With HSE06, we obtain for a substitutional Mn impurity at the Al site in monoclinic Al₇BN₈ (Cm) (ordered alloy, Wyckoff position 4b, coordinated by 4 N at an average distance of 1.90 Å) (remark: a charge may not be stable; the carriers may be the host's own; this method missed its lab check) a lowest stable charge of -2 e.